Simulation summary

r2SCAN+rVV10 run on bare W(110), full inhibitor layer of butanal (bound by butanal → C4H7O* + ½ H2), 1.48 nm² cell, 4.0 molecules per nm² finished: surface work function = 3.83 eV
rev-vdW-DF2 run on HCOO on Mo(321), slab area 1.11 × 10⁻¹⁴ cm² per cell finished: WF at 0.9 per nm² = 4.20 eV, mean Bader charge per adsorbate at 0.9 per nm² = -0.69 e, WF at 2.7 per nm² = 3.95 eV, mean Bader charge per adsorbate at 2.7 per nm² = -0.91 e, WF at 3.6 per nm² = 4.29 eV, mean Bader charge per adsorbate at 3.6 per nm² = -1.21 e
RPBE on rescaled r2SCAN geometries run on AlIr [Pm-3m], unsupported 3.03-nm-thick nanosheet with (111) faces, made, 35 atomic layers, symmetric Al termination (remark: this method missed its lab check on elements' work functions) finished: WF = 4.61 eV
RPBE//r2SCAN+rVV10 run on initially bare CoSi2(111), ending in a Si-Co-Si trilayer, after adsorbing 8.2 F per nm², periodic surface cell, 1.10 nm² in area finished: work function (WF) = 6.62 eV, change in work function from the unmodified surface = 1.57 eV
rev-vdW-DF2 run on H adatoms on the Si-terminated (011) surface of IrSi (axes b < a < c), slab area 1.57 × 10⁻¹⁴ cm² per cell finished: WF at 12.7 per nm² = 5.00 eV, mean Bader charge per adsorbate at 12.7 per nm² = -0.29 e, WF at 17.8 per nm² = 4.68 eV, mean Bader charge per adsorbate at 17.8 per nm² = -0.23 e
PBEsol on rescaled r2SCAN geometries run on RhSi [P213], free-standing 1.07 nm diameter [110] nanowire, 46 atoms per repeat, as Rh23Si23 (remark: this method missed its lab check on elements' work functions) finished: WF = 4.72 eV
PBEsol run on AlCo [Pm-3m], unsupported 0.8-nm-thick nanosheet with (110) faces, made, 4 atomic layers thick, top surface covered by an ordered fluorine overlayer at 8.9 atoms nm⁻² (remark: this method missed its lab check on elements' work functions) finished: (Φ_top + Φ_bottom)/2 = 5.01 eV
RPBE on rescaled r2SCAN geometries run on TaN [P-6m2], freestanding [2-1-10]-oriented nanowire, 0.92 nm in diameter,, modeled as a periodic Ta9N9 cell of 18 atoms (remark: this method missed its lab check on elements' work functions) finished: WF = 4.33 eV
PBEsol run on Co [P6_3/mmc], freestanding [2-1-10]-oriented nanowire, 0.61 nm in diameter,, 7 atoms per period (remark: this method missed its lab check on elements' work functions) finished: WF = 4.49 eV
r2SCAN+rVV10 run on pseudomorphic Co film on Rh(111), 1 ML coverage (remark: the slab's magnetism may be an artefact) finished: work function (WF) = 4.69 eV, shortest distance between the first layer and substrate Rh atoms = 2.51 Å, net Bader charge per atom of the first layer = 0.16 e, magnitude of the topmost atomic layer's Hirshfeld magnetic moment per atom (spin only) = 2.12 μB, ε_d − E_F (top layer) = -1.81 eV
rev-vdW-DF2 run on Cl adlayer on the Si-terminated Mo5Si3(110) surface, slab area 1.01 × 10⁻¹⁴ cm² per cell (remark: the surface itself rearranges; at best metastable in rev-vdW-DF2) finished: WF at 10.9 per nm² = 5.39 eV, mean Bader charge per adsorbate at 10.9 per nm² = -0.63 e
rev-vdW-DF2 run on CH3 on Ru(0001), slab area 1.02 × 10⁻¹⁴ cm² per cell finished: WF at 8.8 per nm² = 4.29 eV, mean Bader charge per adsorbate at 8.8 per nm² = -0.28 e, WF at 9.8 per nm² = 4.33 eV, mean Bader charge per adsorbate at 9.8 per nm² = -0.27 e, WF at 11.8 per nm² = 4.28 eV, mean Bader charge per adsorbate at 11.8 per nm² = -0.26 e
rev-vdW-DF2//r2SCAN+rVV10 run on Cl-adsorbed Al(100) (θ = 6.3 Cl/nm², initially adsorbate-free surface), periodic surface cell, 1.27 nm² in area (remark: a rebuilt layer, which a real surface needn't reach; r2SCAN+rVV10 missed its lab check on level shifts) finished: work function (WF) = 5.49 eV, change in work function from the unmodified surface = 1.05 eV
rev-vdW-DF2//r2SCAN+rVV10 run on TiN(111), with a full layer of O in the places of the next N, after adsorbing 12.9 F per nm², periodic surface cell, 0.93 nm² in area (remark: a rebuilt layer, which a real surface needn't reach) finished: work function (WF) = 6.87 eV, change in work function from the unmodified surface = 1.06 eV
PBEsol on rescaled r2SCAN geometries run on Ir [Fm-3m], unsupported 0.19-nm-thick nanosheet with (100) faces, made, 1 ML thick (remark: this method missed its lab check on elements' work functions; the relaxation wasn't fully converged) finished: WF = 6.28 eV
RPBE on rescaled r2SCAN geometries run on AlNi [Pm-3m], unsupported 0.74-nm-thick nanosheet with (111) faces, made, 9 atomic layers, Al-terminated on both sides, ordered O adlayer of 7.1 atoms/nm² on the top surface (remark: this method missed its lab check on elements' work functions) finished: (Φ_top + Φ_bottom)/2 = 3.92 eV